| formula | symmetry | system | method | remark | result | measured |
|---|---|---|---|---|---|---|
| Ge₃PbSi₄Y₆ | No. 1 | -1.5% biaxial strain in the (001) plane | PBEsol | - | density of states within about 0.4 eV of the Fermi level 0.419 states/eV per atom; energy relative to the unstrained cell 5.555 meV/atom; mean in-plane stress, positive in tension -2.791 GPa | - |
| Cd₂Hg₂MgTe₅ | No. 44 | +3% biaxial strain in the (001) plane | HSE06 | - | longest distance from Mg to its first shell of neighbours 2.819 Å; strain normal to the (001) plane -4.036 % | - |
| AlGaIn₂Sb₄ | No. 38 | +1% biaxial strain in the (001) plane | LDA | - | volume 31.0 Å³/atom | - |
| HfO₄Sn | No. 6 | - | PBEsol | - | mean distance from the Sn site to its 7 nearest neighbours 2.174 Å | - |
| Ag₂Ga₂S₅Zn | No. 8 | - | r²SCAN | - | formation energy -0.68 eV/atom | - |
| BaO₆V₄ | No. 123 | - | PBEsol | doubtful | reflectance at 589 nm 49.44 %; extinction coefficient at 589 nm 2.709 | - |
| Cd₅Hg₂S₄Se₃ | No. 160 | - | HSE06 | - | volume 27.1 Å³/atom | - |
| CoNi₂Si₃ | No. 123 | - | PBEsol | - | bulk modulus 205 GPa | - |
| rock-salt BiPu | - | - | LDA | - | bulk modulus 62 GPa | bulk modulus = 61 GPa (NaCl type) |
| FePdS₂ | No. 187 | at 4 GPa | PBEsol | doubtful | lattice constant c 7.240 Å | - |
| Ag₂Lu | No. 191 | - | HSE06 | - | density of states within about 0.2 eV of the Fermi level 0.523 states/eV per atom; mean Fermi velocity 6.849 10⁵ m/s; shear modulus (Hill average) 20.77 GPa; Young's modulus (Hill average) 56.74 GPa; elastic constant C11 125.6 GPa; elastic constant C12 93.08 GPa | - |
| CaIrO3-type Al₂O₃ | - | at 1.5 GPa | HSE06+BSE | - | refractive index at 589 nm with excitons 1.847 | Al2O3 (sapphire, R-3c) at ambient pressure: refractive index = 1.77 (visible) |